Simulation summary

When Ga3As2Sb (P6_3mc) (on the lattice of Al3As2Sb) is calculated with HISS, the calculated electronic band gap is 0.54 eV.
When Hf2V3Pt (R-3m) (+1.5% uniaxial strain along [0001]) is calculated with PBEsol, the volume is 16.0 Å³ per atom.
We ran HISS on intermetallic SrMgZn2 (R-3m) and found that its lowest zone-centre optic mode frequency (negative when imaginary) is 71.86 cm-1.
When V5Ru (Cmmm) (+1.5% biaxial strain in the (100) plane, other dimensions held) is calculated with r²SCAN, the density of states N(E) averaged over approximately EF ± 0.2 eV is 1.029 states/eV per atom, the strain energy Es is 8.822 meV per atom and the mean in-plane normal stress in the tension-positive convention is 6.753 GPa.
When HfZrSi (hafnium zirconium silicide) (Ima2) is calculated with PBEsol, the bulk elastic modulus is 142 GPa.
When intermetallic ZrIn2Ga (I4/mmm) (at 1 GPa) is calculated with r²SCAN, the volume is 20.4 Å³ per atom.
When ordered SnS0.2Se0.4Te0.4 (R3m) is calculated with r²SCAN (remark: doubtful: the gap is so narrow that the bands may be inverted), the electron band mass is 0.16 m_e.
We ran TM on intermetallic BaPdZn2 (R-3m) (remark: doubtful: the cell isn't fully relaxed) and found that its volume is 23.5 Å³ per atom.
When TiIrPtNi (Pmmm) is calculated with PBEsol, the transverse elastic wave velocity in the polycrystal is 3.014 km/s and the Debye temperature ΘD from the average sound velocity is 420.5 K.
When MgGa2SnN4 (magnesium gallium tin nitride) (I-42m) is calculated with LDA, the hole conductivity effective mass (directional harmonic mean) is 0.394 m_e.
We ran r2SCAN+D3(BJ) on ordered SbSeBr0.5Cl0.5 (Cm) and found that its formation energy from the elements is -0.57 eV per atom.
When HfPd2Si2 (hafnium palladium silicide) (I4/mmm) is calculated with PET-OMAD-S (machine-learned potential) (remark: doubtful: the cell is unstable against strain in DFT), the Hill-averaged shear modulus GH is 58.16 GPa, the modulus of elasticity (Hill average) is 157.1 GPa, the elastic stiffness c11 is 211.8 GPa, the elastic stiffness c12 is 149.8 GPa, the elastic stiffness c13 is 144.3 GPa and the elastic stiffness c33 is 292.2 GPa.
We ran r2SCAN+D3(BJ) on Mg2In2S3Te2 (P-3m1) and found that its formation energy from the elements is -1.01 eV per atom.
When MgZn5O6 (magnesium zinc oxide) (P-3m1) (+0.5% uniaxial strain along [0001]) is calculated with PBEsol (remark: doubtful), the average high-frequency dielectric constant is 4.987 and the n∞ (orientational average) is 2.233.
When RbPS3 (Immm) is calculated with PBEsol, the formation energy from the elements is -0.71 eV per atom.
We ran r²SCAN on intermetallic Zr5Ru3 (P4/mmm) (-2.25% uniaxial strain along [110], other dimensions held) (remark: without LO-TO splitting) and found that its top zone-centre optical mode is 255 cm-1.